DFT results

Task: estimate the r²SCAN result for an In atom (bonded to 5 O; 3.82 Å from the defect) at an O vacancy (charge 0; the missing O was bonded to 1 In, 1 Ga and 2 Zn; nearest metals Ga at 1.5 Å, Zn at 1.5 Å, In at 2.2 Å, Zn at 2.5 Å and Zn at 3.6 Å) in amorphous InGaZnO4 (cooled at 3 K/ps) (remark: not checked against measurements; a learned potential made the glass; with the core hole its sign may differ).
Answer: In 1s binding energy shift in the initial-state approximation, relative to the In mean in the pristine film 0.14 eV and ΔE_B(In 1s, initial state) with respect to the same site in the defect-free cell 0.01 eV